Calculated properties

formula & space group & case & functional & remark & result \\
\hline
amorphous Nb2O5 & - & reaction Nb-O + H2S → Nb-SH + H-O of one molecule with one Nb-O bond, at one 3.39 Å bond picked for a low transition state, with the attacked Nb bonded to 5 O, and the leaving O to 2 Nb at angles of 113° and 134° to the bond & transition-state theory on r2SCAN+rVV10 & not checked against measurements; a learned potential made the glass; other bonds change too; the search is unsure in glasses with a metal; rough, as the saddle's unstable mode wasn't resolved; the attacked bond doesn't fully break; a higher saddle may lie on the way; counted from a lower form of the glass; no tunnelling or back reaction & log10 of the reaction rate per bond in s⁻¹ at 400 °C, in equilibrium with the gas at 1 bar 4.7; log10 of the reaction rate per bond in s⁻¹ at 900 °C, in equilibrium with the gas at 1 bar 4.7 \\
bimolecular gas-phase abstraction step Cl + Ti(CH$_3$)Cl$_3$ → Ti(CH$_2$)Cl$_3$ + HCl & - & - & CCSD(T)//ωB97X-D3(BJ) & the same calculation in ωB97M-V missed its lab check on transition metals' reaction enthalpies & enthalpy change from reactants to products at 298 K -12.4 kJ/mol \\
intermetallic RuTi & Pm$\bar{3}$m, #221 & F$_{\mathrm{i}}$, P_HF = P_H$_2$ = 1 bar, solid solution only, compounds not considered & r2SCAN+rVV10 on rescaled r2SCAN geometries & not checked against measurements & log₁₀ c$_{eq}$ (dissolved F atoms per host atom, T = 100 °C) -49.4; log₁₀ c$_{eq}$ (dissolved F atoms per host atom, T = 400 °C) -29.1; log₁₀ c$_{eq}$ (dissolved F atoms per host atom, T = 800 °C) -19.6 \\
alpha-aluminium oxide & R$\bar{3}$c, #167 & nearest-neighbor Ca$_{\mathrm{Al}}$–La$_{\mathrm{Al}}$ pair, most favourable atomic arrangement for each defect charge & hybrid DFT (HSE06) & the supercell may bias an open shell's anisotropy; not checked against measurements & lowest eigenvalue of the elastic dipole tensor in charge state 0 (positive for lattice expansion) 30.8 eV; intermediate principal elastic dipole component, charge 0 (sign convention: positive = expansive) 50.2 eV; largest principal value of the elastic dipole tensor in charge state 0 (positive for lattice expansion) 57.7 eV \\
Zn on Al's site near the interface of amorphous Al2O3 on amorphous InGaZnO4 & - & 0.0 Å into the amorphous InGaZnO4 from interface 1, at a site bonded to 5 O & DFT (r2SCAN) & one site in one model; a metastable level in HSE06; the glass itself may hold the carrier; involves a charge at which the stack's own anions bond to each other; the same calculation in HSE06 missed its lab check & +1/0 trap level above the valence band edge of amorphous InGaZnO$_4$ 0.52 eV \\
2H-WSe2 & P63/mmc & interstitial Mo & DD-RSH-CAM & a lower state may be missing; this method missed its lab check on levels & zero-phonon line for electron capture in charge state +2 1.06 eV; d$_{FC}$ (electron capture, initial charge state +2) 0.07 eV; vertical emission energy for radiative electron capture by the +2 state 0.99 eV; emission linewidth at 300 K for electron capture by the +2 charge state 0.14 eV \\
BH2 adsorbed on Ru(10-15) precovered with 2.4 Me-amd per nm² & - & 1.69 nm² cell, Me-amd: N,N'-dimethylacetamidinate & rev-vdW-DF2 & this method missed its lab check on clean surfaces; the clean surface's cell may differ in width & change in adsorption energy relative to the clean surface (positive = weaker binding) 0.28 eV \\
monoclinic zirconium oxide & P2$_1$/c, #14 & Co$_{\mathrm{Zr}}$, charge 0, spin 5/2, about C1 symmetry, nucleus: O with 3 Zr at 2.13 to 2.30 Å and 1 Co at 2.15 Å, 2.15 Å from the atom with the most spin & DD-PBE0 on HSE06 geometries & - & ¹⁷O A$_{iso}$ -8.37 MHz; ¹⁷O anisotropic hfi parameter (A∥ − a)/2 -2.48 MHz; ¹⁷O nuclear quadrupole coupling e²Qq/h -1.51 MHz; ∫(ρ↑ − ρ↓) dV over the atom's Voronoi cell 0.078 electrons \\
As at the Σ19 symmetric tilt grain boundary of bcc Mo with boundary plane (116) and tilt axis [1$\bar{1}$0] & - & ground-state interstitial site, Γ = 1/0.61 atoms/nm² & DFT (r2SCAN) & this method missed its lab check & segregation energy ΔE$_{seg}$ from a bulk Mo substitutional site (negative if bound) -1.77 eV \\
the gas-phase reaction Ga(SiCl3)Cl2 → GaCl2 + SiCl3 & - & - & a collision-limit estimate on r2SCAN-D4//PBE0-D3(BJ) & not checked against measurements & log10(k∞,max/s⁻¹) at 400 °C -0.6 \\
monoclinic hafnium dioxide & - & nearest-neighbor La$_{\mathrm{Hf}}$–Nb$_{\mathrm{Hf}}$ pair, charge +1, spin 1/2, about C1 symmetry, nucleus: Hf with 7 O at 2.02 to 2.22 Å, 2.22 Å from the atom with the most spin & PBEsol on HSE06 geometries & the isotropic part lacks core polarization & isotropic component of the ¹⁷⁷Hf hyperfine tensor -7.08 MHz; dipolar ¹⁷⁷Hf hyperfine coupling constant T (A∥ = a$_{iso}$ + 2T) -0.28 MHz \\
4H-silicon carbide & P6$_3$mc, #186 & Tc$_{\mathrm{Si}}$, 4H polytype, charge 0, spin 1/2, on the quasi-cubic site of Si, about C1 symmetry, nucleus: Tc with 4 C at 1.97 to 2.04 Å, part of the defect and with the most spin & hybrid DFT (HSE06) & transition-metal guests' couplings missed their lab check; the orbital term is left out, and may be large & ⁹⁹Tc Fermi contact coupling -236 MHz; ⁹⁹Tc dipolar hyperfine constant b (A∥ = a + 2b) 108 MHz \\
rock-salt magnesia & - & nearest-neighbor Al$_{\mathrm{Mg}}$–B$_{\mathrm{Mg}}$ pair, charge +2, Cs symmetry, local vibrational mode: the 4th highest of 4 & DFT (r2SCAN) & - & fractional contribution of the defect's boron atom to the kinetic energy of the mode 0.55; kinetic energy distribution (KED) fraction for the most strongly contributing of 3 O atoms located 1.41 Å from the defect B 0.08; fractional contribution to the mode's kinetic energy from the 2nd largest contributor of 3 oxygen atoms 1.41 Å from the defect's boron 0.08; KE(O)/KE(mode) for O at 1.41 Å from defect B (3rd highest ratio of 3 such atoms) 0.08; displacement angle θ relative to ⟨111⟩ (defect B) 0 ° \\
MgZnO2 & Pmc21 & Co on Zn's site, an ordered alloy & hybrid DFT (HSE06) & a further charge may be stable; this method missed its lab check & most positive thermodynamically stable charge state 1 e; lowest stable charge state q 0.00 e \\
FeF$_3$(01$\bar{1}$2), fivefold site & - & reaction Fe* + F* + Sn(acac)2(g) → Fe(acac)* + SnF(acac)(g) at a top Fe atom (originally bonded to 5 F), lateral cell area of 1.33 nm² & RPBE//r2SCAN+rVV10 & not checked against measurements & ΔE of ligand uptake -0.43 eV \\
β-Si$_3$N$_4$(0001) with 6.0 × 10¹⁴ NH$_2$/cm² and 6.0 × 10¹⁴ NH/cm² & - & etch step (*N)SiF3 + H2S(g) → *NH + SiF3(SH)(g) (H2S breaking the last Si-N back bond; once the site has reacted with 2 HF; the site also has a dative bond), periodic slab with a lateral area of 1.50 nm² & HSE06-D3(BJ)//r2SCAN+rVV10 & r2SCAN+rVV10 missed its lab check on barriers; other bonds change too; the reference surface relaxed to a lower form & reaction barrier measured from the adsorbed initial state 1.23 eV; energy of the transition state with respect to the infinitely separated reactants 0.84 eV; ΔE‡_rev (adsorbed products → TS) 1.35 eV; overall activation energy (maximum energy rise from any state to any later state, desorption included) 1.23 eV \\
SnSSe (S-Sn-Se from the bottom) on SnSe$_2$ bilayer in AbC BcA stacking & - & stacking written from the bottom layer up, anion sites capitalized, lattice mismatch fully accommodated by strain & r2SCAN+rVV10 & not checked against measurements & stacking energy relative to AbC AbC 16.48 meV per unit cell; interlayer distance between facing atomic planes 3.166 Å; ΔV (top vacuum − bottom vacuum) 268.9 mV; interlayer shear frequency ω$_S$ in the rigid-layer model 13.6 cm^-1; rigid-layer LBM frequency 26.8 cm^-1; Δn$_e$ transferred from the lower to the upper layer 1.00 ×10¹² cm⁻² \\
B3 aluminum arsenide & - & nearest-neighbor Be$_{\mathrm{Al}}$–V$_{\mathrm{As}}$ pair, charge state +2, C_3v symmetry & RPBE at r2SCAN's lattice & - & average Be–As bond length (3 bonds of the defect Be, 64-site supercell, single k-point) 2.200 Å \\
SiH$_2$(OH)-SiH$_3$ + HF$_2$⁻ + NH$_4$⁺ (aqueous Si–Si cleavage, Si cluster model) & - & extra explicit H2O: 3, etchant: 1 mol/L, preassociated, mechanism: associative & B3LYP-D4/C-PCM & this method missed its lab check; rough, as its top isn't a saddle & ΔG(lower → upper point) at T = 25 °C using the barrier-determining pair from ωB97M-V 71.2 kJ/mol \\
HCO_ad on the iridium (211) facet already bearing Cp ligands at a surface density of 1.6 nm⁻² & - & simulation cell of 1.82 nm² in the surface plane & optB88-vdW//rev-vdW-DF2 & the same calculation in rev-vdW-DF2 missed its lab check on clean surfaces; the clean surface's cell may differ in width & change in adsorption energy relative to the clean surface (positive = weaker binding) 0.03 eV \\
Ru at the Cu(111)/Ta-terminated rock-salt TaN(111) coincidence interface & - & solute coverage 1 atom per 0.72 nm², 13:9 coincidence cell, 13.9° rotation, TaN strained -2.3% and -2.3% & RPBE & the same calculation in r2SCAN missed its lab check; an idealized interface, with no sites tried inside the TaN; the partner has distorted; the conductor would break within itself first & Rice-Wang ΔW$_{sep}$ per solute, solute retained on the cleaved Cu surface (< 0 embrittling) 0.88 eV \\
zinc-blende gallium(III) phosphide & - & V$_{\mathrm{P}}$, net magnetization 1 μB (q = +2), 0 μB (q = +1) & DD-r2SCAN & one charge is never the lowest (negative U) & (+/2+) charge transition level above the VBM 0.14 eV; (+/2+) charge transition level below the CBM 2.21 eV \\
a-In-Zn-O (cation ratio In:Zn = 2:1) & - & Zn atom (bonded to 3 O and 1 H; to 4 O without the defect; 1.62 Å from the defect) at an O vacancy holding two H (charge 0; as two H on metals; the missing O was bonded to 1 In and 2 Zn; nearest metals Zn at 2.0 Å, In at 2.1 Å, Zn at 2.3 Å, In at 3.4 Å and In at 3.4 Å) & DFT (r2SCAN) & such values missed their lab check; a learned potential made the glass & ⁶⁷Zn quadrupolar coupling constant C_Q 24.6 MHz; asymmetry parameter η of the electric field gradient tensor 0.79 \\
amorphous SiO2 of ordinary density, built by bond switching & - & reaction Si-O + HBr → Si-Br + H-O of one molecule with one Si-O bond, at one 1.62 Å bond picked for a low transition state, with the attacked Si bonded to 4 O, and the leaving O to 2 Si at an angle of 122° to the bond & PBE0-D3(BJ) on r2SCAN+rVV10 geometries & the glass is a bond-switching model; the attacked bond doesn't fully break & calculated gamma-point energy gap of the simulation cell at the TS geometry 6.39 eV; calculated supercell band gap at Γ in the product state 6.54 eV \\
non-crystalline In–Ga–Zn oxide with [In]:[Ga]:[Zn] = 2:1:1 & - & O atom (neighbours Ga at 1.89 Å (which has 3 O), In at 2.12 Å (5 O), In at 2.24 Å (6 O), In at 2.61 Å (6 O); 3.39 Å from the defect) at an O vacancy with one H 2.0 Å away (charge 0; as H on metal; the missing O was bonded to 1 In, 1 Ga and 1 Zn; the metals nearest to the vacant site are Ga at 1.7 Å, In at 2.3 Å, Zn at 2.6 Å, Zn at 2.9 Å and Ga at 3.4 Å) & LAK on r2SCAN geometries & not checked against measurements; a learned potential made the glass; this form is never the stable one in HSE06 & ¹⁷O isotropic hfcc -22.7 MHz; principal value of A(¹⁷O) with the smallest magnitude -13.3 MHz; ¹⁷O hyperfine coupling A$_{yy}$ (intermediate-magnitude principal value) -13.9 MHz; ¹⁷O hyperfine principal value (largest in magnitude) -40.8 MHz \\
pre-reactive complex in the gas-phase reaction of AlH(CH$_3$)$_2$ with CH$_3$CH(CH$_3$)OH forming Al(CH$_3$CH(CH$_3$)O)(CH$_3$)$_2$ and H$_2$ & - & spin multiplicity 1 & PW6B95-D3(BJ)//ωB97X-D3(BJ) & not checked against measurements & enthalpy change from the free reactants at 298 K -87.6 kJ/mol \\
vacancy-compensated C-doped ZrO$_2$ (monoclinic, P21/c) with 1.56% C on anion sites and 1.56% vacancies on O sites & - & σ = 0, Zr$_{32}$CO$_{62}$ supercell & r2SCAN+rVV10 & - & mean net Bader charge of Zr 2.66 e; mean net Bader charge of O -1.34 e; mean net Bader charge of C -1.91 e \\
otherwise unpassivated InN(10$\bar{1}$0) surface & - & reaction H* + H* → H2(g) (recombinative desorption) at two top atoms that face each other across a trough (In-H and N-H), 1.61 nm² slab cell & r2SCAN+rVV10 & - & Bader partial charge of the reacting indium atom at the transition state 1.48 e; Bader partial charge of the reacting nitrogen atom at the transition state -1.43 e \\
Cu & Fm-3m & ordered alloy with S on 1 of 16 Cu sites, neutral Cu15S cell of symmetry Im-3m, in tension along [110], other stresses relaxed & DFT (r2SCAN) & - & length of the most stretched Cu–S bond at 0% tensile strain 2.578 Å; length of the most stretched Cu–S bond at 1% tensile strain 2.612 Å; length of the most stretched Cu–S bond at 2.5% tensile strain 2.664 Å; length of the most stretched Cu–S bond at 5% tensile strain 2.748 Å; length of the most stretched Cu–S bond at 6.2% tensile strain 2.787 Å; length of the most stretched Cu–S bond at 7.5% tensile strain 2.824 Å \\
reaction H2O* + O* → 2 OH* on Al/Cu-terminated θ-CuAl2(101) & - & - & harmonic transition-state theory on RPBE//rev-vdW-DF2 & - & log₁₀(k$_1$/s⁻¹), forward step, per site with θ = 1 for each adsorbed reactant, T = 200 °C 10.3; log₁₀(k$_1$/s⁻¹), forward step, per site with θ = 1 for each adsorbed reactant, T = 300 °C 10.6; log₁₀(k$_1$/s⁻¹), forward step, per site with θ = 1 for each adsorbed reactant, T = 400 °C 10.8; log10(k$_{rev}$/s⁻¹) at 300 °C, per site at unit coverages 6.4 \\
non-crystalline In–Ga–Zn oxide with [In]:[Ga]:[Zn] = 1:4:1 & - & Ga atom (bonded to 4 O; 3.87 Å from the defect) at interstitial H (charge -1; as H on metal; nearest metals Ga at 1.7 Å, Ga at 1.8 Å, Ga at 2.7 Å, Ga at 2.9 Å and Zn at 3.2 Å) & DFT (r2SCAN) & not checked against measurements; a learned potential made the glass; usually not the lowest form at this charge; without the cell's charged background, about 0.2 eV higher per unit of positive charge; with the core hole its sign may differ & Ga 1s binding energy shift in the initial-state approximation, relative to the Ga mean in the pristine film -0.31 eV; Ga 1s binding energy shift in the initial-state approximation, relative to the same atom without the defect -0.18 eV \\
the aqueous reaction CH3C(O)OOH + Si(OH)3(SiH(SiH3)2) → CH3COOH + Si(OH)3(OSiH(SiH3)2) & - & undissociated molecules at 1 mol/L in pure water, no explicit solvent & r2SCAN-D4/SMD//B3LYP-D4 & checked against only a few measurements & Δ$_r$G(25 °C) -503.4 kJ/mol \\